Simulation summary

1. amorphous InGaZnO4 of low density (5.24 g/cm³), O atom (bonded to 1 In, 1 Ga and 1 Zn; 3.86 Å from the defect) at interstitial H (charge -1; as a hydroxyl; nearest metals Ga at 2.5 Å, In at 2.6 Å, In at 2.8 Å, In at 2.8 Å and In at 3.1 Å): DFT-r2SCAN (remark: not checked against measurements; a learned potential made the glass; metals trap two of the electrons, and in HSE06 such forms are almost never as stable as charge +1; without the cell's charged background, about 0.2 eV higher per unit of positive charge; with the core hole its sign may differ) ΔE_B(O 1s, initial state) with respect to the pristine-film O average -0.64 eV, ΔE_B(O 1s, initial state) with respect to the same site in the defect-free cell 0.10 eV